DFT results

revPBE run on ZrTaC2 in P4/nmm finished: density of states within about 0.2 eV of the Fermi energy = 0.231 states/eV per atom
DFT-PBEsol run on GaAlP2 in P3m1 finished: D_calc = 3.247 g/cm^3, nearest-neighbor distance averaged over all atoms = 2.359 Å, lattice constant a = 3.847 Å, cell length c = 6.332 Å, average nearest-neighbor distance at the 4-coordinate Ga site = 2.361 Å
DFT (LDA) run on MoNiAl2 in Fm-3m finished: volume = 13 Å^3/atom
DFT-PBEsol run on TaNb2C3 in P-3m1 finished: resistivity–mean free path product in the basal plane = 7.755 10⁻¹⁶ Ω m², ρλ figure of merit for c-axis transport = 7.943 10⁻¹⁶ Ω m², ν (Hill average) = 0.228, polycrystalline P-wave velocity = 7.812 km s⁻¹, shear sound speed (polycrystalline) = 4.638 km s⁻¹, elastic Debye temperature θD = 687.8 K